crystal	space group	case	method	theoretical bandgap energy [eV]
Sr4Sb2O	I4mm	+2.4% biaxial strain in the (001) plane, other dimensions held	r2SCAN+D3(BJ)-ATM	1.4